Compound; Space group; System; Functional; Result
Cd4Al6O12Te; I-43m; temperature: 600 K; r2SCAN meta-GGA; "100 × F_cubic/F_harmonic at classical thermal displacements 22; 4ph percentage of the scattering rate of heat-carrying modes 14; coherence contribution to lattice thermal conductivity in percent 14"
AlCr5S8; F-43m; -; r2SCAN meta-GGA; "Al RMS displacement per axis at 0 K 0.050 Å; Cr RMS displacement per axis at 0 K 0.043 Å; S RMS displacement per axis at 0 K 0.048 Å"
Nb3S5; P1; -; HSE06 with spin–orbit coupling; "Seebeck coefficient α at 300 K without doping 20 uV/K; Seebeck coefficient α at 600 K without doping 50 uV/K; Seebeck coefficient α at 900 K without doping 70 uV/K"
CuFeSe2; P-42m; -; r2SCAN meta-GGA; "average vibrational frequency of the copper atoms 124 cm⁻¹; average vibrational frequency of the iron atoms 194 cm⁻¹; average vibrational frequency of the selenium atoms 149 cm⁻¹"
GaAlN2; P3m1; hole-type charge carriers; HSE06 with spin–orbit coupling; "thermoelectric power at 600 K and a carrier density of 1e+18 cm⁻³ 720 uV/K; thermoelectric power at 600 K and a carrier density of 1e+19 cm⁻³ 522 uV/K; thermoelectric power at 600 K and a carrier density of 1e+20 cm⁻³ 327 uV/K; thermoelectric power at 600 K and a carrier density of 1e+21 cm⁻³ 155 uV/K"
magnesium ferrite; Cmcm; -; r2SCAN+U; "vibrational Helmholtz free energy at 50 K 66 meV/atom; vibrational Helmholtz free energy at 100 K 65 meV/atom; vibrational Helmholtz free energy at 200 K 58 meV/atom; vibrational Helmholtz free energy at 298 K 43 meV/atom; vibrational Helmholtz free energy at 600 K -38 meV/atom; vibrational Helmholtz free energy at 1000 K -200 meV/atom"
CsLiHgS2; Cmme; temperature: 300 K; r2SCAN+rVV10; "a-axis lattice thermal conductivity of a single 100 nm grain 1.4 W m-1 K-1; grain-interior phonon thermal conductivity parallel to b at 100 nm grain size 0.64 W m-1 K-1; lattice thermal conductivity κL of an individual 100 nm crystallite along the c axis 0.98 W m-1 K-1"
Sr4IrO6; R-3c; -; r2SCAN meta-GGA; "vibrational Helmholtz free energy at 50 K 50 meV/atom; vibrational Helmholtz free energy at 100 K 48 meV/atom; vibrational Helmholtz free energy at 200 K 35 meV/atom; vibrational Helmholtz free energy at 298 K 14 meV/atom; vibrational Helmholtz free energy at 600 K -90 meV/atom; vibrational Helmholtz free energy at 1000 K -286 meV/atom"